compound & space group & method & energy of formation [eV/atom] \\
\hline
Li₂B₂Se₅ & #15 & HSE06+D3 & -0.65 \\